{"compound": "a-HfO2/a-InGa3Zn2O8 stack", "system": "O atom (bonded to 1 H at 0.96 Å, 1 Ga at 1.85 Å and 1 In at 2.34 Å; bonded to the added H; 3.4 Å into the amorphous InGa3Zn2O8 from the interface) at C on O's site with added H (charge +7; 2.9 Å into the amorphous InGa3Zn2O8 from the interface) in a stack", "method": "hybrid DFT (HSE06)", "remark": "one small model of the interface; includes a wider rearrangement of the stack; an unsure alignment; atoms move off their sites", "q_O (IAO, ground state) [e]": -0.72}
{"compound": "a-HfO2/a-InGaZn4O7 stack", "system": "O atom (bonded to 3 Zn at 1.98 to 2.01 Å and 1 In at 2.22 Å; 3.4 Å from the defect's centre; 3.3 Å into the amorphous InGaZn4O7 from the interface) at an O vacancy with added N (charge -1; 0.9 Å into the amorphous InGaZn4O7 from the interface) in a stack", "method": "hybrid DFT (HSE06)", "remark": "one small model of the interface", "q_O (IAO, ground state) [e]": -1.24}
{"compound": "ZrO2/SiO2 on Si(001)", "system": "O atom (bonded to 3 Zr at 1.94 to 2.27 Å; 2.5 Å from the defect's centre; 3.4 Å into the amorphous ZrO2 from the SiO2/ZrO2 interface nearest the channel's lower face) at interstitial O (charge -2; 3.2 Å into the amorphous ZrO2 from the SiO2/ZrO2 interface nearest the channel's lower face) in a stack", "method": "hybrid DFT (HSE06)", "remark": "one small model of the interface; includes a wider rearrangement of the stack", "q_O (IAO, ground state) [e]": -0.74}
{"compound": "a-Al2O3/a-InGaZnO4 stack", "system": "O atom (bonded to 1 Zn at 1.94 Å, 1 Ga at 1.99 Å and 1 In at 2.10 Å; 2.8 Å from the defect's centre; 6.6 Å into the amorphous InGaZnO4 from the other interface) at an O vacancy with added 2 H (charge +4; 6.3 Å into the amorphous InGaZnO4 from the interface) in a stack", "method": "hybrid DFT (HSE06)", "remark": "one small model of the interface; includes a wider rearrangement of the stack; an unsure alignment; the passivant doesn't stay bonded at the defect", "q_O (IAO, ground state) [e]": -0.93}
{"compound": "amorphous SiO2 on β-Ga2O3(-201)", "system": "O atom (bonded to 1 H at 0.96 Å and 3 Ga at 1.98 to 2.14 Å; bonded to the added H; 1.3 Å into the β-Ga2O3 from the interface) at interstitial H (charge +1; 0.3 Å into the β-Ga2O3 from the interface) in a stack", "method": "hybrid DFT (HSE06)", "remark": "one small model of the interface; a lower structure may be missing", "q_O (IAO, ground state) [e]": -0.68}
{"compound": "HfSiO4/Si(001)", "system": "O atom (bonded to 1 Si at 1.62 Å and 1 Hf at 1.94 Å with an angle of 178°; 2.1 Å from the defect's centre; 0.5 Å into the amorphous HfSiO4 from the interface) at an O vacancy (charge 0; 0.4 Å into the amorphous HfSiO4 from the interface) in a stack", "method": "hybrid DFT (HSE06)", "remark": "one small model of the interface", "q_O (IAO, ground state) [e]": -0.81}
{"compound": "amorphous Hf0.5Zr0.5O2 on amorphous SiO2", "system": "O atom (bonded to 1 Zr at 1.90 Å and 1 Hf at 1.96 Å with an angle of 155°; 3.6 Å from the defect's centre; 1.3 Å into the amorphous Hf0.5Zr0.5O2 from the interface) at an O vacancy (charge 0; 2.7 Å into the amorphous Hf0.5Zr0.5O2 from the interface) in a stack", "method": "hybrid DFT (HSE06)", "remark": "one small model of the interface", "q_O (IAO, ground state) [e]": -0.73}
{"compound": "HfO2 on Ge(001)", "system": "O atom (bonded to 3 Hf at 2.05 to 2.20 Å; 3.4 Å from the defect's centre; 1.9 Å into the amorphous HfO2 from the interface) at a Ge dangling bond (backed by three Ge) (charge -1; 0.2 Å into the Ge from the interface) in a stack", "method": "hybrid DFT (HSE06)", "remark": "one small model of the interface; includes a wider rearrangement of the stack", "q_O (IAO, ground state) [e]": -0.80}
{"compound": "m-phase HfO2(001) on an amorphous SiO2 layer", "system": "O atom (bonded to 2 Hf at 1.91 to 1.95 Å with an angle of 141°; 5.1 Å from the defect's centre; 1.0 Å into the monoclinic HfO2 from the interface) at interstitial H (charge -1; 4.2 Å into the monoclinic HfO2 from the interface) in a stack", "method": "hybrid DFT (HSE06)", "remark": "one small model of the interface", "q_O (IAO, ground state) [e]": -0.70}
{"compound": "a-ZrO2/a-Al2O3 stack", "system": "O atom (bonded to 2 Al at 1.79 to 1.98 Å and 1 Zr at 2.04 Å; 4.8 Å from the defect's centre; 0.2 Å into the amorphous Al2O3 from the interface) at an O vacancy (charge 0; 0.9 Å into the amorphous Al2O3 from the interface) in a stack", "method": "hybrid DFT (HSE06)", "remark": "one small model of the interface; includes a wider rearrangement of the stack", "q_O (IAO, ground state) [e]": -0.84}
{"compound": "Al2O3/Ge(001)", "system": "O atom (bonded to 2 Al at 1.80 to 1.96 Å and 1 Ge at 1.89 Å; 2.1 Å from the defect's centre; 1.8 Å into the amorphous Al2O3 from the interface) at a Ge dangling bond (backed by three Ge) with added F (charge 0; 0.4 Å into the amorphous Al2O3 from the interface) in a stack", "method": "hybrid DFT (HSE06)", "remark": "one small model of the interface; the defect has rebonded away from its first site", "q_O (IAO, ground state) [e]": -0.82}
{"compound": "amorphous SiO2 on amorphous InGaZnO4 (model 2)", "system": "O atom (bonded to 1 H at 0.97 Å, 1 Ga at 1.98 Å, 1 Zn at 2.22 Å and 1 In at 2.24 Å; bonded to the added H; 3.1 Å into the amorphous InGaZnO4 from the interface) at Mg on Ga's site with added H (charge 0; 3.3 Å into the amorphous InGaZnO4 from the interface) in a stack", "method": "hybrid DFT (HSE06)", "remark": "one small model of the interface", "q_O (IAO, ground state) [e]": -0.80}